First-principles data

- Co3PtAl4 [Pmmm]: SevenNet-0 (machine-learned potential) (remark: doubtful: it relaxed to a cell whose proportions differ from the given one's by over 8%) shear modulus (Hill average) 50.12 GPa, Young's modulus (Hill average) 137.4 GPa, Poisson's ratio (Hill average) 0.371, longitudinal speed of sound in a polycrystal 5.517 km/s, transverse speed of sound in a polycrystal 2.500 km/s, elastic Debye temperature 362.4 K